LDA run on InGa3N3As (space group P3m1) finished: volume = 15 Å³/atom
PET-OMAD-S (machine-learned potential) run on C2 V1 W1 (space group Pmm2, orthorhombic) finished: volume = 10 Å³/atom
GFN1-xTB (tight binding) run on Al1 Ga1 In4 N6 (space group P3m1, trigonal) (remark: without LO-TO splitting) finished: highest zone-center phonon = 511 cm-1
PET-OMat-S (machine-learned potential) run on Al1 Ga1 In2 N4 (space group Cm, monoclinic), +1.5% axial strain in the [100] direction finished: volume = 14 Å³/atom
PBE run on Cu2NiS3 (space group P-6m2) finished: density = 4.689 g/cm³, mean distance to the nearest neighbour = 2.190 Å, lattice constant a = 3.756 Å, lattice constant c = 16.35 Å, mean distance from the S site to its first shell of neighbours = 2.237 Å
PBE+D3(BJ) run on SnZr2MoS8 (space group P3m1) finished: computed band gap = 0.0 eV
optB88-vdW run on Se1 Te1 Y2 (space group R-3m, rhombohedral) finished: volume = 27 Å³/atom
PBE run on Cu1 Zr1 (space group Cm, monoclinic), +3% biaxial strain parallel to (010) finished: lattice constant a = 6.737 Å, lattice constant b = 8.019 Å, lattice constant c = 5.520 Å, density = 7.108 g/cm³, mean distance to the nearest neighbour = 2.641 Å, shortest distance from Cu to its first shell of neighbours = 2.537 Å [lab value: unstrained Cu1 Zr1 (amorphous, metallic glass): density 7.33 g/cm³]